Task: estimate the MEAM (force field) result for the (0001) Mn1 Ni3 surface [R-3m, No. 166] (16.2 Å film).
Answer: surface energy 1.54 J/m²

Task: estimate the HSE06 hybrid DFT result for the (010) Al6 Co5 Ru1 surface [Cmmm, No. 65] (6.0 Å film) (remark: doubtful: it includes the strain energy of another functional's geometry).
Answer: surface energy 2.73 J/m²

Task: estimate the AM05 result for the (001) As2 S1 Sc3 surface [Immm, No. 71] (11.3 Å film) (remark: doubtful: it includes the strain energy of another functional's geometry).
Answer: surface energy 1.51 J/m²

Task: estimate the r2SCAN meta-GGA result for the (101) Cu1 Mo1 surface [P4/mmm, No. 123] (8.7 Å film).
Answer: surface energy 2.25 J/m²

Task: estimate the r2SCAN meta-GGA result for the (110) Se3 Ta2 surface [P2<sub>1</sub>/m, No. 11] (8.9 Å film).
Answer: surface energy 1.17 J/m²

Q: What does BEEF-vdW give for the (010) Hf1 N6 Sc5 surface [C2/m, No. 12] (14.2 Å film) (remark: doubtful: it includes the strain energy of another functional's geometry)?
A: The surface energy is 2.65 J/m².

Q: What does r2SCAN+D3(BJ)-ATM give for the (001) In2 Ir1 O6 surface [Pnnm, No. 58] (13.1 Å film)?
A: The surface energy is 1.65 J/m².

Task: estimate the AM05 result for the (100) La4 Sr1 Te5 surface [I4/mmm, No. 139] (9.1 Å film) (remark: doubtful: it includes the strain energy of another functional's geometry).
Answer: surface energy 0.74 J/m²

Task: estimate the r2SCAN+rVV10 result for the (11-20) Pb2 Sr1 Te3 surface [P-3m1, No. 164] (4.6 Å film) (remark: doubtful: it includes the strain energy of another functional's geometry).
Answer: surface energy 0.40 J/m²

Q: What does DFT (PBEsol) give for the (100) surface of CeS2 [P4/nmm] (8.0 Å film)?
A: The surface energy is 0.46 J/m².

Q: What does SevenNet-0 (machine-learned potential) give for the (11-20) Hf1 N3 Nb1 Ti1 surface [P3m1, No. 156] (9.3 Å film)?
A: The surface energy is 2.04 J/m².

Q: What does r2SCAN meta-GGA give for the (001) surface of PdIn [P213] (7.8 Å film)?
A: The surface energy is 0.95 J/m².

Q: What does PET-OMAD-S (machine-learned potential) give for the (001) Ag1 S2 surface [Pa-3, No. 205] (9.2 Å film)?
A: The surface energy is 0.22 J/m².

Task: estimate the DFT (PBEsol) result for the (010) surface of PbSnS2 [C2/m] (4.1 Å film).
Answer: surface energy 0.22 J/m²

Q: What does mBEEF give for the (110) surface of Ra2SrPtO6 [Fm-3m] (12.1 Å film) (remark: doubtful: it includes the strain energy of another functional's geometry)?
A: The surface energy is 0.89 J/m².

Task: estimate the LDA+U result for the (100) surface of KH2MnPO5 [Pmn21] (5.7 Å film) (remark: not the ground state; doubtful: it includes the strain energy of another functional's geometry).
Answer: surface energy 0.71 J/m²

Task: estimate the r2SCAN+SOC result for the (100) surface of BaIrCu [C2/m] (21.2 Å film) (remark: doubtful: it includes the strain energy of another functional's geometry).
Answer: surface energy 0.60 J/m²

Task: estimate the HSE06 hybrid DFT result for the (101) Co2 Cu1 Zr2 surface [P4/mbm, No. 127] (12.2 Å film) (remark: doubtful: it includes the strain energy of another functional's geometry).
Answer: surface energy 1.82 J/m²

Task: estimate the r2SCAN meta-GGA result for the (110) Au1 Ba2 Cu1 surface [Fm-3m, No. 225] (8.2 Å film).
Answer: surface energy 0.50 J/m²

Q: What does r2SCAN meta-GGA give for the (100) Al1 Co2 Ti2 surface [P4/mbm, No. 127] (13.5 Å film)?
A: The surface energy is 2.32 J/m².

Q: What does r2SCAN meta-GGA give for the (100) Ge2 La1 Pt1 Rh1 surface [P4/nmm, No. 129] (6.4 Å film)?
A: The surface energy is 1.37 J/m².

Q: What does r2SCAN+D4 give for the (11-20) surface of Li2Ba2PSb [P-6m2] (9.4 Å film) (remark: doubtful: it includes the strain energy of another functional's geometry)?
A: The surface energy is 0.71 J/m².

Q: What does r2SCAN meta-GGA give for the (101) L10 VRh surface (4.3 Å film) (remark: doubtful: the cells may differ in a second way, such as a distortion that only some of them made, so their differences needn't come from the stated change)?
A: The surface energy is 2.35 J/m².

Q: What does DFT (PBEsol) give for the (100) Np surface [P4/nmm, No. 129] (6.8 Å film)?
A: The surface energy is 2.19 J/m².

Task: estimate the r2SCAN+SOC result for the (100) Au4 Ga1 Hf1 surface [Cmmm, No. 65] (7.3 Å film) (remark: doubtful: it includes the strain energy of another functional's geometry).
Answer: surface energy 1.09 J/m²

Q: What does SevenNet-0 (machine-learned potential) give for the (110) Al1 Cu1 Rh1 Sc1 surface [F-43m, No. 216] (8.7 Å film)?
A: The surface energy is 1.22 J/m².

Task: estimate the WC result for the (001) surface of Ca2SiO4 [C2/c] (14.9 Å film) (remark: doubtful: it includes the strain energy of another functional's geometry).
Answer: surface energy 0.69 J/m²

Q: What does HISS+SOC give for the (100) Ba4 Bi1 O1 P1 surface [I4mm, No. 107] (5.1 Å film) (remark: doubtful: it includes the strain energy of another functional's geometry)?
A: The surface energy is 0.36 J/m².

Q: What does PET-OMAD-S (machine-learned potential) give for the (010) Al2 Cs2 P2 S1 surface [C2/m, No. 12] (7.9 Å film)?
A: The surface energy is 0.45 J/m².

Q: What does r2SCAN meta-GGA give for the (110) surface of half-Heusler MgPdSb [F-43m] (15.5 Å film)?
A: The surface energy is 0.94 J/m².

Q: What does TM give for the (100) Hg5 Se2 Te3 surface [I-4m2, No. 119] (9.0 Å film) (remark: doubtful: it includes the strain energy of another functional's geometry)?
A: The surface energy is 0.16 J/m².

Task: estimate the r2SCAN meta-GGA result for the (100) surface of Ti2Co2Cu [P4/mbm] (10.0 Å film).
Answer: surface energy 2.37 J/m²